DFT results

According to rev-vdW-DF2, AlPd₂I (I4/mmm, tetragonal) has a net magnetization of 0.00 Bohr magnetons per atom.
At the PBEsol with the coupling to phonons level, Na2Ag (I4/mcm) shows a γ of 2.83 mJ/(mol K²).
According to r²SCAN, LaHCl (P4/nmm, tetragonal) has a largest site-resolved magnetic moment of 0.16 Bohr magnetons, a spontaneous magnetization of 0.00 T, an abs((N_↑ − N_↓)/(N_↑ + N_↓)) at E_F of 0.0 % and a lowest energy among non-FM spin configurations, referenced to FM of -5 meV per magnetic atom.
According to PBE0, LiAlF4 (F-43m) has an E_form of -3.48 eV atom⁻¹.
According to HSE, P₂Se₂S (P1, triclinic) has a calculated smallest direct gap of 2.32 eV.
At the vdW-DF3-opt2 level, CdKI₃ (Cmcm, orthorhombic) shows an average volume per atom of 36.2 Å^3/atom.
According to r²SCAN, CaRu2 (Fd-3m) has a largest site-resolved magnetic moment of 0.98 Bohr magnetons, a spontaneous magnetization of 0.41 T, an abs((N_↑ − N_↓)/(N_↑ + N_↓)) at E_F of 8 % and a lowest energy among non-FM spin configurations, referenced to FM of 50 meV per magnetic atom.
According to r²SCAN+rVV10, PbBa₂O₃ (P1̄, triclinic) has an E_form of -2.34 eV atom⁻¹.
According to r²SCAN+rVV10, ZnGeAs2 (Pna21) has an E_form of -0.20 eV atom⁻¹. In the lab, ZnGeAs2 (I-42d) shows a formation enthalpy of -73.2 kJ/mol.
According to r²SCAN, RuYNaH₆ (F4̄3m, cubic) has a net magnetization of 0.00 Bohr magnetons per atom.
At the r²SCAN level, Ga₂MgGe₂O₈ (P3̄, trigonal) shows a high-frequency dielectric constant ε_∞ (r2SCAN) of 3.04.
At the r²SCAN+rVV10 level, Pb₄Tl₄Ba (I4/mmm, tetragonal) shows an average volume per atom of 31.6 Å^3/atom.
According to HSE, CuCs₂SbCl₆ (Fm3̄m, cubic) has a calculated bandgap energy of 1.66 eV. In experiments on CuCs2SbCl6 (double perovskite, Fm-3m), the optical gap is 1.5 eV (film, 298 K, direct, UV-Vis Tauc plot).
At the PBEsol, for the best-conducting or the mean polarisation level, Ga₂In₂Ba (I4/mmm, tetragonal) (wavelength: 300, thickness: 10) shows a lowest plasmon excitation energy (polarization-averaged or polarized along the best-conducting direction) of 11.25 eV.
According to r²SCAN, inverse perovskite InSc₃C has a net magnetization of 0.00 Bohr magnetons per atom.
According to r²SCAN+rVV10, CoLiAs (P4/nmm, tetragonal) has an average volume per atom of 13.8 Å^3/atom.
According to r²SCAN+rVV10, harmonic, Sr4As2O (I4/mmm) (element: Sr) has a r2SCAN frequency of the lowest optical mode at Γ (negative values denote imaginary frequencies) of 61 cm⁻¹, a highest Γ-point phonon frequency without LO-TO splitting (r2SCAN) of 367 cm⁻¹, a DFT (r2SCAN) frequency of the lowest-lying period-doubling lattice mode (imaginary taken as negative) of 28 cm⁻¹, a largest imaginary phonon frequency (r2SCAN, given as negative, 0 if none) of 0 cm⁻¹, an ω_max (r2SCAN) of 459 cm⁻¹ and a centre of gravity of the r²SCAN vibrational density of states of 142 cm⁻¹.
At the r²SCAN level, Li4BaCu2 (P4/mmm) shows an average volume per atom of 21.2 Å^3/atom.
According to r²SCAN, Cu₄TlS₃ (P4/mmm, tetragonal) has an electrical resistivity at 300 K of 96.3 uOhm cm.
According to phonons alone in PBEsol, at 300 K, Rh₂LiGe (Fm3̄m, cubic) has an electron mean free path at 300 K of 32.3 nm.
According to r²SCAN, InK₃SbAs (Pmc2₁, orthorhombic) has a net magnetization of 0.00 Bohr magnetons per atom.
According to GGA-PBEsol, ThBiHoO₂ (I4mm, tetragonal) has an average volume per atom of 19.6 Å^3/atom.
At the r²SCAN+rVV10 level, HfMgTl₂Se₄ (C2/c, monoclinic) shows an E_form of -1.13 eV atom⁻¹.
At the linear response in PBEsol level, D019 InTi₃ (P6₃/mmc, hexagonal) shows a λ of 0.32.